First-principles data

compound & symmetry & method & result \\
\hline
BaMg2IrIn & P4/mmm & r2SCAN & interband ε2 at 3 eV 14; interband ε2 at 5 eV 5.0 \\
Sr2PdPtIn4 & Amm2 & r2SCAN & interband ε2 at 0.5 eV 44; interband ε2 at 0.75 eV 32; interband ε2 at 1 eV 30; interband ε2 at 1.25 eV 28; interband ε2 at 1.5 eV 18; interband ε2 at 2 eV 15 \\